Simulation summary

Calculations on W_Ru at the Σ7 (321)[-111] STGB in CsCl-type RuAl (boundary loaded with 1.0 solute atoms per nm²) with RPBE (remark: not checked against measurements) yield an E$_{seg}$ at the most stable site vs. the same site type in bulk RuAl (negative if bound) of -0.57 eV.